According to r2SCAN on r2SCAN+rVV10 geometries, an isolated slab of 10 cation layers cleaved from bulk rutile TiO2 (P42/mnm) along the (001) plane (2×2 supercell, 12 H2O adsorbed on each surface per 84 Å² cell) (remark: not checked against measurements; these methods wrongly put other TiO2 phases below rutile) has a formation energy from bulk rutile (P42/mnm) and free H2O molecules at 0 K of -199.8 meV per cation.